Simulation summary

| Formula | Symmetry | Theory | Remark | Result |
|---|---|---|---|---|
| ordered In0.5Ga0.5Sb | Cm | r2SCAN | doubtful | mean Fermi velocity ⟨vF⟩ 9.243 10⁵ m/s |
| NiCo2Fe3 | P-3m1 | PBEsol | - | mean atomic volume 11.1 Å³/atom |